Computed values

orthorhombic SrO<sub>2</sub> (strontium oxide) (Cmcm, No. 63), uniaxially strained by -3% along [100] by GAM → lowest ω<sub>opt</sub>(Γ) (< 0 if imaginary) 67.82 1/cm, average high-frequency dielectric constant 2.788, static refractive index n(0) averaged over directions 1.670
orthorhombic Sr<sub>2</sub>Bi<sub>2</sub>O<sub>7</sub> (strontium bismuth oxide) (Imma, No. 74), -0.5% (010) biaxial strain by MACE-MPA-0 (machine-learned potential) → lowest ω<sub>opt</sub>(Γ) (< 0 if imaginary) 50.70 1/cm
orthorhombic intermetallic MgIr<sub>3</sub> (Imm2, No. 44) by HSE06 → lowest ω<sub>opt</sub>(Γ) (< 0 if imaginary) 124.3 1/cm
monoclinic Mo<sub>3</sub>TaSe<sub>6</sub>Te<sub>2</sub> (P2/m, No. 10) by r²SCAN+rVV10 → lowest ω<sub>opt</sub>(Γ) (< 0 if imaginary) -222.5 1/cm